Q: What does r²SCAN+rVV10 give for C₉H₁₄N₂O₆ in No. 4?
A: The hole mass (at 7° from the normal to the bc plane) is 1.8 m_e, the hole mass (along b) is 2.4 m_e and the hole mass (at 7° from c) is 18 m_e.

Q: What does r2SCAN meta-GGA give for YScHf₂As₄ in No. 10?
A: The mean Bader charge (Y) is 1.74 e, the mean Bader charge (Sc) is 1.64 e, the mean Bader charge (Hf) is 1.79 e and the mean Bader charge (As) is -1.74 e.